Simulation summary

Formula	Space group	System	Method	⁶⁷Zn electric quadrupole coupling e²qQ/h [MHz]	Integrated spin magnetization in the atom's Voronoi volume [electrons]
wurtzite zinc(II) oxide	-	Zn-site vacancy, charge 0, spin 1, about Cs symmetry, nucleus: Zn with 4 O at 1.94 to 2.00 Å, 2.0 Å from the atom with the most spin, mean of 2 alike, the lower in isotropic coupling's size of 2 such	r²SCAN on HSE06 geometries	13.7	0.010
InGaZnO4	P2/m	vacancy of O next to a vacancy of Zn, Ga and Zn ordered in rows, charge +1, spin 1/2, on the O site with 2 Ga and 2 Zn at a mean 1.99 Å, about C1 symmetry, nucleus: Zn with 4 O at 1.96 to 2.03 Å, 4.41 Å from the atom with the most spin	r²SCAN on HSE06 geometries	8.32	0.006